Formula & Symmetry & Case & Method & avg. distance from Se to its 4 NNs [Å] & avg. distance from S to its 4 NNs [Å] \\
\hline
LiHg$_{2}$InSe$_{2}$S$_{2}$ & C2 & 1/1 SL & r²SCAN & 2.613 & 2.524 \\